First-principles data

| Formula | System | Functional | Remark | Result |
|---|---|---|---|---|
| baddeleyite-type HfO2 | Zr atom occupying a Hf lattice site neighboring an Y atom occupying a Hf lattice site, charge -1, atom: Zr with 7 O at 1.99 to 2.27 Å, part of the defect | PBEsol ΔSCF on r²SCAN geometries | such values missed their lab check, which had only other elements | Zr 3d core-level binding energy shift relative to substitutional Zr on the Hf site in charge state 0 -0.31 eV |
| V_Ga close to the interface of Al2O3 on the Ga-terminated (001) face of GaAs | 0.1 Å into the GaAs from interface 1, the upper cation-terminated (001) face of GaAs against Al2O3, site bonded to 2 As + 3 O | r2SCAN meta-GGA | one site in one model; includes a wider rearrangement of the stack; not converged with the cell's size; the same calculation in HSE06 missed its lab check | E(-1/-3) − E_V, with E_V of GaAs 0.48 eV |